We ran r²SCAN on Cu2EuCaSb2 (space group No. 164) and found that its colour CIELAB (L*) is 77, its colour CIELAB (a*) is -4, its colour CIELAB (b*) is 2 and its colour CIELAB (C*) is 5.